Calculated properties

Al substituting for Si at the (101) twin boundary in MnP-type NiSi, one solute atom per 1.01 nm² by RPBE (remark: not checked against measurements; the fracture surfaces are metastable) => Rice-Wang change in the work of separation per solute atom (negative if embrittling) (solute left where the cleavage finds it) 0.14 eV
Hf(HN(CH3)2)(N(CH3)2)(NH) adsorbed on Hf/N-terminated HfN(100) by rev-vdW-DF2 (remark: the program warned about an electronic state) => net Bader charge on the adsorbate -0.52 e, work function change on adsorption (one adsorbate per 1.03 nm²) -0.78 eV, highest harmonic wavenumber of the adsorbate 3403 cm-1
Cu(HO₂)(H₂O)₄⁺ (aq), square pyramidal, doublet, ligand bound by 1 O, protonated at O; ligand, in any protonation state: peroxide by ωB97M-V/SMD//B3LYP-D4 with 12 explicit outer waters => total intrinsic atomic orbital charge on the outer waters 0.37 e
gaseous GeCl2(NCMe), name: (acetonitrile)dichlorogermanium by binary-encounter-Bethe (BEB) theory on Hartree-Fock orbitals with an ωB97M-V threshold (remark: not checked against measurements) => total electron-impact ionization cross section at 70 eV 15.9 Å², total electron-impact ionization cross section at 100 eV 15.2 Å², total electron-impact ionization cross section at 200 eV 11.8 Å², total electron-impact ionization cross section at 500 eV 6.77 Å², total electron-impact ionization cross section at 1000 eV 4.07 Å²
amorphous Al2O3 with 7.2 OH per nm², reaction butanal → butanal* (bound by its C and its O), 1.11 nm² cell, gas at 10 Pa by transition-state theory on r2SCAN+rVV10 (remark: this method missed its lab check on sticking probabilities; includes a surface proton's move; one patch of a glass that a learned potential made; the slab has a lower form; with estimated vibrations) => log10 of the prefactor of the reaction from the adsorbed state in s⁻¹ (250 °C) 11.7, log10 of the rate constant of the reaction from the adsorbed state in s⁻¹ (250 °C) 6.7
amorphous InGaZnO_x (In/Ga/Zn molar ratio 2/1/3), O atom (bonded to 1 In, 1 Ga and 1 Zn; 3.46 Å from the defect) at interstitial H (charge -1; as H on metal; nearest metals Zn at 1.6 Å, Zn at 1.7 Å, In at 2.9 Å, In at 3.1 Å and Zn at 3.3 Å) by LAK on r2SCAN geometries (remark: such values missed their lab check; a learned potential made the glass; usually not the lowest form at this charge) => quadrupole coupling C_Q of ¹⁷O 3.74 MHz
pristine ruthenium (0001) substrate, C atom (bonded to 2 H, C and I) of intact adsorbed EtI, coverage 0.99 × 10¹⁴ cm⁻² by r2SCAN+rVV10 (remark: at best metastable, as a reacted form is lower) => bond length C-H 1.09 Å, bond length C-C 1.50 Å, bond length C-I 2.26 Å, height above the adsorbate-free surface's top heavy atom 3.4 Å
pristine (110) facet of W, ordered monolayer of the phosphonic acid C6H6F9O3P (R-PO(OH)2 → RPO3H* + ½ H2, R = 1H,1H,2H,2H-perfluorohexyl), molecules packed at 2.36 per nm², 1 to a cell by BEEF-vdW on rev-vdW-DF2 geometries (remark: not checked against measurements) => reaction energy per molecule (from the uncoated surface and the gas, negative if favourable) -2.43 eV, work function of the uncoated surface 5.05 eV
ZnO:B (P63mc, [B] = 2.6×10²¹ cm⁻³, 6.25% of Zn sites), neutral dopants in a periodic supercell, undoped r2SCAN lattice parameters, without SOC by r²SCAN (remark: not checked against measurements) => computed band gap of the undoped host 1.232 eV
α-cristobalite SiO2(101) with 4.9 NH2 per nm², band of the antisymmetric N-H stretch of hydrogen-bonded NH2 bonded to Si (one mode per cell) at the reacting site after the step N-H* + Hf(NEtMe)4 → N-Hf(NEtMe)3* + HNEtMe, 1.6 nm² cell by PBEsol (remark: not checked against measurements; one of several forms of this termination; the product may have lower forms; rough, from few k-points) => infrared intensity (per cell, summed over both in-plane directions) 840 km/mol
free-standing (100) slab of polar orthorhombic (Pca21) HfO₂ with 6 cation layers, polar axis c, 1×2 cell, bare, doped with 2 N for O and 1 O vacancy per 51 Å² cell, dopants in the second cation layer by r2SCAN+rVV10 (remark: not checked against measurements; the k-mesh can miss a band edge) => ionisation energy (face near the dopants) 7.48 eV, ionisation energy (far face) 7.24 eV, electron affinity (face near the dopants) 3.60 eV, electron affinity (far face) 3.36 eV, computed band gap (counting any surface states) 3.88 eV
Al(CH3CH(CH2)CH3)I adsorbed on Al-terminated Al3Ta(110) by rev-vdW-DF2 => shortest bond from adsorbate Al to surface Ta 2.70 Å, shortest bond from adsorbate Al to surface Al 2.83 Å, shortest bond from adsorbate I to surface Al 2.84 Å, Al-C bond length within the adsorbate 2.00 Å, longest C-C bond length within the adsorbate 1.54 Å, Al-I bond length within the adsorbate 2.75 Å
gaseous Zr(OMe)4(OH2), name: aquatetramethoxozirconium by binary-encounter-Bethe (BEB) theory on Hartree-Fock orbitals with an ωB97M-V threshold (remark: not checked against measurements; Hartree-Fock's electronic state may differ from DFT's) => total electron-impact ionization cross section at 70 eV 23.1 Å², total electron-impact ionization cross section at 100 eV 23.3 Å², total electron-impact ionization cross section at 200 eV 19.5 Å², total electron-impact ionization cross section at 500 eV 11.9 Å², total electron-impact ionization cross section at 1000 eV 7.31 Å²
amorphous InGaZnO4 of low density (5.24 g/cm³), Zn atom (neighbours O at 1.97, 1.98, 2.11 and 2.31 Å; H at 1.74 Å; nearest metal Ga at 2.78 Å; 1.74 Å from the defect) at an O vacancy holding one H (charge +1; as H on metal; the missing O was bonded to 1 In and 2 Zn; nearest metals Zn at 1.8 Å, In at 2.2 Å, Zn at 2.9 Å, Ga at 3.1 Å and Ga at 3.2 Å) by r²SCAN (remark: not checked against measurements; a learned potential made the glass; without the cell's charged background, about 0.2 eV higher per unit of positive charge; with the core hole its sign may differ) => initial-state Zn 1s binding-energy shift (relative to its element's mean in the defect-free film) 0.53 eV, initial-state Zn 1s binding-energy shift (relative to the same atom without the defect) 0.48 eV
m-Hf₀.₅Zr₀.₅O₂ (100) slab in vacuum (P21/c, 6 cation layers), Hf and Zr alternating plane by plane, 1 surface O swapped one-for-one for NH on each side of a cell of area 27 Å² by r2SCAN+rVV10 (remark: not checked against measurements) => mean cation Bader charge in cation layer 1 (counted from the surface, mean of both faces) 2.52 e, mean cation Bader charge in cation layer 2 (counted from the surface, mean of both faces) 2.61 e, mean cation Bader charge in cation layer 3 (counted from the surface, mean of both faces) 2.66 e
cubic yttrium(III) oxide, manganese replacing yttrium, on the 8a site with 6 O neighbours at a mean 2.28 Å, in the growth that favours it most, with chemical potentials relative to the elements of -0.56 eV for Mn and -4.59 eV for Y by r2SCAN with HSE06 band edges (remark: a lower state may be missing; an unsure finite-size correction; not checked against measurements) => formation energy with Fermi level at valence band top (charge +4) -0.66 eV